optPBE-vdW run on FeCd26S27 (space group #225) (remark: doubtful: the moment doesn't fit the electron count, so bands are partly filled on this k-mesh) finished: maximum atom-resolved spin moment = 3.577 Bohr magnetons
r2SCAN run on Sr2OsO6 (space group P-3), Na substituting for Sr, 1 in 6 finished: substitutional energy = 5.12 eV